Simulation summary

Q: What does DFT-r2SCAN give for ordered In0.5Ga0.5Sb in Pmn21, no. 31?
A: The theoretical lowest direct band-gap energy E_dir is 0.263 eV.
As measured, In0.5Ga0.5Sb (alloy, F-43m) has a band gap of 0.43 eV.

Task: estimate the HSE06@PBE result for InGa2N3 in Cmc21, no. 36.
Answer: theoretical lowest direct band-gap energy E_dir 2.152 eV